amorphous InGaZnO4 of low density (4.75 g/cm³), Zn atom (bonded to 4 O; 3.76 Å from the defect) at an O vacancy (charge 0; the missing O was bonded to 2 In and 1 Ga; nearest metals Ga at 1.4 Å, In at 1.7 Å, In at 2.3 Å, Ga at 3.3 Å and Zn at 3.8 Å)
functional: LAK on r2SCAN geometries
remark: such values missed their lab check; a learned potential made the glass
⁶⁷Zn quadrupole coupling C_Q (eQV_zz/h): -27.0 MHz